DFT results

tetragonal Ru5CoAl6 [P4/mmm], neutral N in an interstitial position (N_i), 24-atom cell, from the pure elements by hybrid DFT (HSE06) (remark: doubtful: it includes the strain energy of another functional's geometry) → formation energy 0.07 eV
hexagonal Ti4AuSiN2 [P-6m2], neutral antisite Si on the Au sublattice (Si_Au), 32-atom cell, from the pure elements by PET-OMat-S (machine-learned potential) → formation energy -0.09 eV
monoclinic Fe2Te3Se [Pm], neutral antisite Se on the Te sublattice (Se_Te) (site 2 of 3), 24-atom cell, from the pure elements by DFT (LDA) (remark: doubtful: it includes the strain energy of another functional's geometry) → formation energy -0.05 eV
triclinic Ta6WC7 [P-1], neutral H in an interstitial position (H_i), 42-atom cell, from the pure elements by MACE-MPA-0 (machine-learned potential) → formation energy 1.44 eV
rhombohedral La8Ir3Te4Se [R-3m], neutral antisite La on the Ir sublattice (La_Ir), 32-atom cell, from the pure elements by r2SCAN+rVV10+SOC (remark: doubtful: it includes the strain energy of another functional's geometry) → formation energy 3.57 eV
tetragonal Co3Pd [P4/mmm], neutral antisite Co on the Pd sublattice (Co_Pd), 32-atom cell, Pd-rich by r2SCAN+rVV10 → formation energy 0.01 eV
tetragonal Ti2Fe2IrRhAl2 [P-4m2], neutral antisite Ir on the Al sublattice (Ir_Al), 32-atom cell, from the pure elements by DFT-PBEsol (remark: doubtful) → formation energy 2.89 eV
tetragonal BaAu2SnSb [I-4m2], neutral antisite Sb on the Sn sublattice (Sb_Sn), 25-atom cell, from the pure elements by PET-OMat-S (machine-learned potential) → formation energy 0.15 eV
monoclinic Zn8S3Te5 [Pm], neutral vacant S site (Va_S) (site 3 of 3), 32-atom cell, from the pure elements by DFT (LDA) (remark: doubtful: it includes the strain energy of another functional's geometry) → formation energy 4.06 eV
trigonal Hf3Zr2S8Te2 [P-3m1], neutral vacant S site (Va_S) (site 1 of 4), 45-atom cell, from the pure elements by rVV10 → formation energy 3.81 eV
SrYAl4 [F-43m], neutral Sr interstitial, 24-atom cell, from the pure elements by DFT (r2SCAN) → formation energy 5.61 eV
quadruple perovskite AgCu3V4O12, neutral antisite vanadium on the Cu sublattice, 40-atom cell, from the pure elements by DFT-PBEsol → formation energy -3.62 eV
Y5Pd2Ag [Fmmm], neutral Y vacancy (3-fold site), 32-atom cell, from the pure elements by optB88-vdW (remark: doubtful: it includes the strain energy of another functional's geometry) → formation energy 1.83 eV
monoclinic In4Ga3P3As4 [Cm], neutral antisite Ga on the As sublattice (Ga_As) (site 1 of 4), 42-atom cell, from the pure elements by DFT-PBEsol (remark: doubtful: it relaxed to a cell whose proportions differ from the given one's by over 8%) → formation energy 1.80 eV
tetragonal IrPt6Pd [P4/mmm], neutral vacant Ir site (Va_Ir), 32-atom cell, from the pure elements by GAM (remark: doubtful: it includes the strain energy of another functional's geometry) → formation energy 0.51 eV
hexagonal AgI (silver monoiodide) [P63mc], neutral vacant Ag site (Va_Ag) (site 2 of 2), 32-atom cell, I-rich by DFT (LDA) (remark: doubtful: it includes the strain energy of another functional's geometry) → formation energy -0.10 eV